DFT results

At the r2SCAN level, AsO₄TlZn [P2₁] shows a Fröhlich coupling constant α for holes of 11.5.

According to r2SCAN, BF₃OSr [P2₁/c] has a Fröhlich coupling constant α for holes of 16.3.

At the r2SCAN level, K₂O₄S [Pnma] shows a Fröhlich coupling constant α for holes of 13.0.

At the r2SCAN level, Ca₂LaO₆Sb [Pc] shows a Fröhlich coupling constant α for holes of 6.59.

At the r2SCAN level, F₇LaSr₂ [P3m1] shows a Fröhlich coupling constant α for holes of 21.1.

According to r2SCAN, Y3ONS2 [C2/m] has a Fröhlich coupling constant α for holes of 2.22, a hole-polaron binding energy E_b of 121 meV and a hole polaron effective mass of 2.2 mₑ.

According to r2SCAN+rVV10 and r2SCAN, GeSiS3 [P21/c] has a Fröhlich coupling constant α for holes of 2.49, a hole-polaron binding energy E_b of 79 meV and a hole polaron effective mass of 3.7 mₑ.

At the r2SCAN level, Aurivillius-phase Bi₂O₉W₂ [Pbcn] shows a Fröhlich coupling constant α for holes of 4.09, a hole-polaron binding energy E_b of 243 meV and a hole polaron effective mass of 8.7 mₑ.

At the r2SCAN level, Sr3Ga4O9 [P-1] shows a Fröhlich coupling constant α for holes of 13.6.

According to r2SCAN, Sr2ZnO3 [Pnma] has a Fröhlich coupling constant α for holes of 4.63 and a hole-polaron binding energy E_b of 289 meV.

At the r2SCAN+rVV10 and r2SCAN level, WMo3Se4S4 [P3m1] shows a Fröhlich coupling constant α for holes of 0.023, a hole-polaron binding energy E_b of 0.86 meV and a hole polaron effective mass of 0.91 mₑ.

According to r2SCAN, CaH2P4O12 [P21/c] has a Fröhlich coupling constant α for holes of 10.4.

At the r2SCAN level, NdZnSbO [P4/nmm] shows a Fröhlich coupling constant α for holes of 1.01 and a hole-polaron binding energy E_b of 32 meV.

At the r2SCAN level, N₃YZn₃ [P6₃/mmc] shows a Fröhlich coupling constant α for holes of 1.12, a hole-polaron binding energy E_b of 75 meV and a hole polaron effective mass of 1.1 mₑ.

According to r2SCAN, columbite CaNb₂O₆ has a Fröhlich coupling constant α for holes of 4.42 and a hole-polaron binding energy E_b of 344 meV.

At the r2SCAN level, Ba₂O₈Si₃ [P2₁/c] shows a Fröhlich coupling constant α for holes of 18.3.